First-principles data

formula, space group, system, theory, remark, result
Co1 Y3 Zn2, P4/mmm, -, DFT-PBEsol, -, spin polarization near E_F -11.32 %; max. atomic spin moment m_s 0.732 μB
Al2 Cu1 In1 O5, P3m1, on the lattice of Sc2CuInO5, revTPSS, doubtful, spin polarization near E_F -60.21 %